First-principles data

According to r2SCAN ΔSCF on r2SCAN+rVV10 geometries, a C atom (in C4H12NO3Si; bonded to 3 H and O) of the adsorbed product of the step O-SiMe2(NMe2)* + O3 → O-SiMe(NMe2)(OOOMe)* (earlier: SiMe2(NMe2)2 binds at O-H and loses NMe2 as HNMe2) on α-cristobalite SiO<sub>2</sub>(101) with 4.9 Q³ silanols/nm² (coverage 0.61 × 10¹⁴ cm⁻²) (remark: not checked against measurements; the product may have lower forms) has a ΔE<sub>b</sub>(C 1s) vs. C bound to 3 H and one Si in gaseous (CH3)2Si[N(CH3)2]2 of 2.01 eV, an initial-state C 1s binding-energy shift vs. C bound to 3 H and Si in gas-phase bis(dimethylamino)dimethylsilane of 2.32 eV and a C 1s core-level shift due to final-state relaxation (reference: carbon attached to 3 H and one Si in an isolated SiMe2(NMe2)2 molecule) of -0.31 eV.